Computed values

A neutral vacant sulfur site (site 7 of 8) in Nb$_{3}$WS$_{8}$ (Cm) (36-atom supercell, elemental reference states) was studied in rVV10, where its E$_{form}$ equals 2.51 eV.
Within vdW-DF3-opt1, the (10$\bar{1}$0) surface of TiCoGe (P6$_{3}$mc) (film thickness 13.7 Å) (remark: doubtful: it includes the strain energy of another functional's geometry) is found to have a surface energy σ of 2.58 J m-2.
The (11$\bar{2}$0) surface of NiAg$_{2}$Al$_{5}$ (R3m) (film thickness 4.3 Å) was studied in r²SCAN (remark: doubtful: it includes the strain energy of another functional's geometry), where its surface energy σ equals 1.09 J m-2.
Within HSE06, a neutral vacant zirconium site (site 2 of 2) in YHf$_{2}$Zr$_{3}$N$_{6}$ (P$\bar{1}$) (36 atoms/cell) is found to have an average DOS within approximately ±0.4 eV of the Fermi level of 0.208 states/eV per atom.
Within LDA, the neutral palladium self-interstitial in Sr$_{2}$PdIn$_{2}$Sn$_{4}$ (I4/mmm) (36-atom supercell, elemental reference states) (remark: doubtful: it includes the strain energy of another functional's geometry) is found to have an E$_{form}$ of -0.35 eV.
TiAgZnIn (P4mm) was studied in r²SCAN, where its average DOS within approximately ±0.2 eV of the Fermi level equals 0.510 states/eV per atom and its mean Fermi velocity ⟨v$_{F}$⟩ equals 4.272 10⁵ m/s.
NbMoHf$_{2}$O$_{8}$ (C222) was studied in PBEsol, where its magnetic moment equals 0.23 μB per atom.
A germanium substitutional on sulfur in hawleyite (CdS) (1 out of 16) was studied in r²SCAN, where its length of lattice vector a equals 5.911 Å, its average distance from the dopant site to its 4 nearest neighbors equals 2.643 Å and its relative change in mean atomic volume equals 1.195 %.
A neutral native O interstitial in BaSrSe2O6 (R-3, no. 148) (30-atom host supercell) was studied in HSE06, where its largest host-atom relaxation distance equals 0.716 Å.
Pd$_{8}$TeSe (C2) was studied in PET-OMAD-S (machine-learned potential), where its bulk modulus B equals 158 GPa.
Within HSE06, the (110) surface of Ca$_{3}$Y (P4/nmm) (film thickness 8.0 Å) is found to have a calculated bandgap energy of 0.00 eV.
Neutral lithium on the manganese site in LiCu$_{3}$MnS$_{4}$ (P$\bar{4}$3m) (36 atoms/cell) was studied in PBEsol+DMFT, where its maximum long-time d-shell magnetic moment in the paramagnetic phase equals 2.292 μ_B and its maximum equal-time d-shell moment equals 2.793 μ_B.